Computed values

r²SCAN+rVV10 predicts that triclinic AsCuF5 [P-1, No. 2] has a theoretical density of 3.86 g/cm3, an energy relative to the most stable decomposition products of 32 meV atom⁻¹ and an E_coh of 3.74 eV/atom.
DFT-PBEsol gives orthorhombic CoN3V2 [Amm2, No. 38] a theoretical density of 6.69 g/cm3, an energy relative to the most stable decomposition products of 160 meV atom⁻¹ and a DOS at the Fermi level of 0.40 per eV per atom.
r²SCAN+rVV10 predicts that orthorhombic Sb5Sn3Ti [P222_1, No. 17] (spin-unpolarized) has a theoretical density of 6.71 g/cm3, an E_coh of 3.27 eV/atom and a DOS at the Fermi level of 0.446 per eV per atom.
DFT (r2SCAN) gives tetragonal Be3O4Zn [I-42m, No. 121] a theoretical density of 4.10 g/cm3, an energy relative to the most stable decomposition products of 83 meV atom⁻¹ and an E_coh of 5.59 eV/atom.
DFT (r2SCAN) gives triclinic CuMoN4Zr2 [P1, No. 1] a theoretical density of 6.80 g/cm3, an energy relative to the most stable decomposition products of 129 meV atom⁻¹, an E_coh of 6.10 eV/atom and a DOS at the Fermi level of 0.06 per eV per atom.
r²SCAN+rVV10 predicts that ScZrF7 [Imm2] has a theoretical density of 3.56 g/cm3 and an E_coh of 5.97 eV/atom.
DFT (r2SCAN) gives triclinic O5ScYZr [P-1, No. 2] a theoretical density of 5.05 g/cm3, an energy relative to the most stable decomposition products of 38 meV atom⁻¹ and an E_coh of 7.31 eV/atom.
In the lab, Si2Sr (cubic, P4332) shows a density of 3.35 g/cm³. r²SCAN+rVV10 gives hexagonal Si2Sr [P6_3mc, No. 186] a theoretical density of 3.08 g/cm3, an energy relative to the most stable decomposition products of 143 meV atom⁻¹ and an E_coh of 4.16 eV/atom.